Calculated properties

phonons alone in r2SCAN, at 300 K run on CeMg2Si2-type BaPd2As2 finished: r2SCAN electron mean free path at 300 K = 9.1 nm
TASK run on BeGe2O5 [Pnnm] finished: theoretical TASK band gap indirectness (E_dir − Eg) = 0.02 eV